First-principles data

Si on Al's site near the interface of amorphous Al2O3 on amorphous SiO2, 1.7 Å into the amorphous Al2O3 from interface 2, at a site bonded to 4 O | HSE06 (remark: one site in one model; a metastable level; includes a wider rearrangement of the stack; not converged with the cell's size; an unsure charge correction; this method missed its lab check) | thermodynamic charge-state transition energy (0/-1) measured from the valence band top of amorphous Al2O3: 3.61 eV | (0/-1) charge transition level below the CBM of amorphous Al2O3: 1.83 eV | thermodynamic charge-state transition energy (0/-1) measured from the valence band top of amorphous SiO2: 4.10 eV | (0/-1) charge transition level below the CBM of amorphous SiO2: 3.38 eV